First-principles data

Q: What does r²SCAN give for N_O-H complex near the a-Al₂O₃/a-In₃GaZn₂O₈ interface (distance from interface 1 into the amorphous In₃GaZn₂O₈: 0.1 Å) (remark: one site in one model; one charge is only metastable; the glass itself may hold the carrier; the passivant doesn't stay bonded at the defect; includes a wider rearrangement of the stack; an unsure charge correction; its depth differs with its charge; the same calculation in HSE06 missed its lab check)?
A: The (+6/+5) charge transition level above the VBM of amorphous In₃GaZn₂O₈ is -0.10 eV.